Relaxed structures from a DFT study of Al on Si's site next to Be on Si's site in SiC (P63mc); 4H polytype, on the hexagonal site of Si and the hexagonal site of Si

They can include metastable forms, forms that only their symmetry keeps from distorting, and reference structures, such as a clean host or a free molecule. Many lattices were held, and may come from another functional. Learned potentials proposed many of the starting structures, and made any amorphous part.

A supercell with the defect (1 Al, 1 Be, 80 C and 78 Si atoms, charge -1, net moment 2 μB), relaxed in HSE06:
160
Lattice="-6.1558 10.6622 0 7.6948 -2.6655 -10.0772 -12.3116 -5.3311 0" pbc="T T T"
Si 0.005 -5.348 -10.071
Si -4.626 2.647 -10.074
Si -7.684 2.669 -10.065
C -6.153 -5.33 -8.194
C -3.072 -5.33 -8.196
C -7.695 -2.664 -8.189
C -4.614 -2.664 -8.19
C -1.537 -2.665 -8.189
C 1.538 -2.666 -8.193
C 4.617 -2.665 -8.192
C -9.238 0 -8.19
C -6.159 0 -8.189
C -3.073 -0.001 -8.184
C -0.001 0.001 -8.192
C 3.077 0.001 -8.192
C -10.773 2.664 -8.195
C -7.703 2.661 -8.172
C -4.606 2.665 -8.168
C -1.537 2.665 -8.185
C 1.54 2.665 -8.187
C -6.153 5.34 -8.175
C -3.077 5.33 -8.19
C 0 5.331 -8.189
Si -4.61 -6.221 -7.571
Si -6.155 -3.552 -7.562
Si -3.077 -3.555 -7.561
Si -0.001 -3.553 -7.555
Si -7.695 -0.883 -7.562
Si -4.619 -0.884 -7.561
Si -1.542 -0.889 -7.559
Si 1.535 -0.89 -7.565
Si 4.617 -0.886 -7.561
Si -9.236 1.776 -7.553
Si -6.154 1.777 -7.557
Si -3.078 1.774 -7.552
Si 0 1.776 -7.558
Si 3.079 1.777 -7.555
Si -7.691 4.441 -7.558
Si -4.617 4.44 -7.556
Si -1.54 4.442 -7.559
Si 1.539 4.442 -7.558
Si -3.08 7.107 -7.565
Si 0.001 7.109 -7.561
C -7.695 -6.215 -5.671
C -9.235 -3.556 -5.663
C -6.156 -3.551 -5.674
C -3.079 -3.554 -5.665
C -10.776 -0.889 -5.662
C -7.7 -0.881 -5.673
C -4.621 -0.889 -5.662
C -1.543 -0.89 -5.662
C 1.529 -0.894 -5.678
C -12.311 1.779 -5.668
C -9.24 1.777 -5.663
C -6.157 1.779 -5.658
C -3.076 1.776 -5.655
C -0.001 1.776 -5.662
C -10.759 4.44 -5.689
C -7.692 4.443 -5.662
C -4.614 4.445 -5.658
C -1.539 4.443 -5.662
C -6.159 7.109 -5.66
C -3.083 7.107 -5.67
Si -13.842 2.677 -5.052
Si -6.139 -5.339 -5.048
Si -10.769 -2.667 -5.037
Si -7.693 -2.659 -5.038
Si -4.62 -2.668 -5.04
Si -1.541 -2.665 -5.039
Si -12.311 0.005 -5.039
Si -9.237 0.005 -5.039
Si -6.16 0.002 -5.039
Si -3.081 -0.001 -5.038
Si -0.002 -0.003 -5.04
Si 3.068 -0.007 -5.033
Si -10.779 2.679 -5.028
Si -7.7 2.665 -5.039
Si -4.616 2.667 -5.039
Si -1.537 2.666 -5.038
Si -9.231 5.33 -5.042
Si -6.154 5.332 -5.039
Si -3.075 5.335 -5.039
Si -4.619 7.999 -5.04
C -9.312 -5.375 -3.181
C -4.613 -2.667 -3.151
C -7.679 -2.603 -3.182
C -13.966 2.606 -3.194
C -10.763 2.678 -3.167
C -12.204 5.282 -3.212
C -9.206 5.334 -3.153
C -4.633 7.98 -3.15
C -10.772 -2.669 -3.149
C -12.311 0 -3.149
C -9.241 0.012 -3.149
C -6.15 0.012 -3.149
C -3.083 0 -3.148
C -0.018 0.001 -3.15
C -7.695 2.668 -3.148
C -4.615 2.67 -3.148
C -1.537 2.666 -3.147
C -6.15 5.327 -3.148
C -3.078 5.329 -3.149
C -7.696 7.996 -3.15
Si -10.774 -4.455 -2.527
Al -7.697 -4.497 -2.495
Si -12.304 -1.778 -2.519
Si -9.225 -1.782 -2.521
Si -6.158 -1.775 -2.526
Si -3.079 -1.778 -2.519
Si -13.836 0.884 -2.504
Si -10.792 0.92 -2.513
Si -7.696 0.892 -2.521
Si -4.617 0.893 -2.521
Si -1.544 0.888 -2.521
Si -15.411 3.573 -2.512
Si -9.247 3.561 -2.52
Si -6.156 3.555 -2.519
Si -3.073 3.554 -2.517
Si -10.755 6.201 -2.524
Si -7.684 6.22 -2.519
Si -4.615 6.216 -2.518
Si -6.161 8.888 -2.521
Be -12.213 3.628 -2.382
C -10.77 -4.445 -0.625
C -12.308 -1.776 -0.624
C -9.227 -1.779 -0.624
C -6.155 -1.778 -0.625
C -13.848 0.888 -0.618
C -10.772 0.892 -0.621
C -7.694 0.889 -0.625
C -4.616 0.889 -0.624
C -1.538 0.889 -0.625
C -15.393 3.556 -0.619
C -12.315 3.554 -0.608
C -9.235 3.555 -0.623
C -6.156 3.554 -0.623
C -3.076 3.554 -0.623
C -10.771 6.216 -0.624
C -7.692 6.219 -0.622
C -4.615 6.219 -0.622
C -9.233 8.884 -0.623
C -6.156 8.884 -0.626
C -13.847 6.214 -0.53
Si -10.766 -2.669 -0.008
Si -15.387 0.002 0
Si -12.308 0.002 -0.001
Si -9.235 -0.001 -0.006
Si -6.158 -0.005 -0.006
Si -3.078 -0.001 -0.004
Si 0.004 -0.001 -0.006
Si -16.926 2.667 -0.002
Si -13.832 2.682 -0.014
Si -10.797 2.678 -0.01
Si -7.702 2.666 -0.005
Si -4.618 2.665 -0.003
Si -1.536 2.666 -0.004
Si -9.239 5.329 -0.002
Si -6.155 5.33 -0.001
Si -10.777 7.989 -0.007
Si -7.695 7.995 -0.003

A supercell with the defect (1 Al, 1 Be, 80 C and 78 Si atoms, charge -1), relaxed in HSE06:
160
Lattice="-6.1558 10.6622 0 7.6948 -2.6655 -10.0772 -12.3116 -5.3311 0" pbc="T T T"
Si 0.008 -5.35 -10.072
Si -4.619 2.64 -10.074
Si -7.682 2.66 -10.074
Si -1.541 2.669 -10.076
C -6.155 -5.331 -8.194
C -3.07 -5.329 -8.2
C -7.696 -2.666 -8.187
C -4.616 -2.665 -8.189
C -1.538 -2.664 -8.191
C 1.538 -2.667 -8.193
C 4.615 -2.665 -8.192
C -9.239 -0.002 -8.191
C -6.162 -0.003 -8.183
C -3.074 -0.001 -8.188
C -0.001 0.001 -8.191
C 3.078 -0.001 -8.189
C -10.774 2.664 -8.196
C -7.7 2.661 -8.177
C -4.605 2.665 -8.168
C -1.536 2.666 -8.184
C 1.54 2.665 -8.186
C -6.152 5.339 -8.178
C -3.077 5.331 -8.188
C -0.001 5.332 -8.187
Si -4.609 -6.218 -7.581
Si -6.156 -3.554 -7.56
Si -3.078 -3.554 -7.564
Si 0 -3.554 -7.556
Si -7.696 -0.884 -7.562
Si -4.62 -0.884 -7.561
Si -1.543 -0.887 -7.561
Si 1.536 -0.892 -7.562
Si 4.616 -0.892 -7.554
Si -9.234 1.775 -7.566
Si -6.152 1.775 -7.559
Si -3.078 1.774 -7.552
Si 0 1.776 -7.557
Si 3.078 1.774 -7.554
Si -7.69 4.44 -7.563
Si -4.615 4.439 -7.555
Si -1.541 4.443 -7.557
Si 1.537 4.442 -7.558
Si -3.079 7.107 -7.555
Si -0.005 7.11 -7.559
C -7.695 -6.222 -5.665
C -9.236 -3.558 -5.662
C -6.156 -3.557 -5.668
C -3.078 -3.554 -5.667
C -10.778 -0.889 -5.662
C -7.701 -0.882 -5.672
C -4.621 -0.89 -5.661
C -1.543 -0.89 -5.664
C 1.529 -0.895 -5.677
C -12.318 1.781 -5.665
C -9.233 1.775 -5.669
C -6.157 1.778 -5.658
C -3.076 1.775 -5.655
C -0.001 1.775 -5.661
C -10.753 4.443 -5.7
C -7.691 4.442 -5.665
C -4.615 4.444 -5.658
C -1.54 4.444 -5.66
C -6.16 7.108 -5.662
C -3.079 7.109 -5.666
Si -10.785 2.683 -5.071
Si -6.142 -5.351 -5.047
Si -7.695 -2.663 -5.042
Si -4.62 -2.669 -5.038
Si -1.539 -2.665 -5.04
Si -12.314 0.007 -5.038
Si -9.24 0.002 -5.046
Si -6.161 0.001 -5.04
Si -3.08 -0.002 -5.038
Si -0.001 -0.004 -5.04
Si 3.07 -0.012 -5.031
Si -13.852 2.674 -4.997
Si -7.695 2.668 -5.042
Si -4.615 2.668 -5.038
Si -1.537 2.667 -5.037
Si 1.542 2.662 -5.038
Si -9.226 5.332 -5.046
Si -6.152 5.332 -5.04
Si -3.077 5.338 -5.034
Si -4.617 7.995 -5.037
C -9.304 -5.388 -3.18
C -7.672 -2.608 -3.184
C -9.239 0.02 -3.155
C -0.015 0 -3.151
C -10.663 2.65 -3.211
C -7.685 2.668 -3.151
C -12.146 5.218 -3.208
C -9.194 5.342 -3.156
C -10.773 -2.67 -3.149
C -4.611 -2.667 -3.149
C -12.322 0.004 -3.149
C -6.151 0.012 -3.148
C -3.082 0 -3.148
C -13.871 2.657 -3.143
C -4.611 2.667 -3.148
C -1.537 2.666 -3.148
C -6.149 5.327 -3.149
C -3.077 5.325 -3.146
C -7.696 8 -3.15
C -4.636 7.98 -3.148
Si -10.769 -4.464 -2.529
Al -7.694 -4.511 -2.495
Si -12.31 -1.775 -2.519
Si -9.231 -1.792 -2.516
Si -6.153 -1.774 -2.523
Si -3.078 -1.778 -2.519
Si -13.86 0.923 -2.519
Si -10.819 0.905 -2.498
Si -7.692 0.896 -2.517
Si -4.616 0.894 -2.52
Si -1.542 0.888 -2.522
Si -15.391 3.536 -2.53
Si -9.218 3.588 -2.507
Si -6.146 3.559 -2.518
Si -3.074 3.559 -2.52
Si -10.751 6.201 -2.517
Si -7.674 6.229 -2.518
Si -4.613 6.216 -2.521
Si -6.156 8.885 -2.523
Be -12.538 3.628 -2.402
C -10.768 -4.446 -0.627
C -12.308 -1.776 -0.624
C -9.226 -1.779 -0.625
C -6.154 -1.778 -0.625
C -13.853 0.887 -0.62
C -10.777 0.894 -0.619
C -7.695 0.891 -0.624
C -4.617 0.889 -0.624
C -1.538 0.888 -0.625
C -15.394 3.55 -0.623
C -12.323 3.553 -0.605
C -9.234 3.559 -0.622
C -6.155 3.554 -0.622
C -3.077 3.554 -0.623
C -10.768 6.218 -0.62
C -7.689 6.221 -0.621
C -4.616 6.217 -0.623
C -9.233 8.885 -0.623
C -6.156 8.884 -0.626
C -13.841 6.21 -0.534
Si -10.767 -2.67 -0.011
Si -15.387 0.002 -0.002
Si -12.319 0.003 -0.002
Si -9.235 0 -0.005
Si -6.157 -0.005 -0.003
Si -3.079 -0.001 -0.003
Si 0.004 -0.002 -0.009
Si -13.835 2.676 -0.011
Si -10.806 2.689 -0.016
Si -7.7 2.667 -0.002
Si -4.616 2.664 0
Si -1.539 2.665 -0.005
Si -6.153 5.331 0
Si -10.775 7.99 -0.004
Si -7.694 7.998 -0.002
Si -4.613 7.998 -0.007
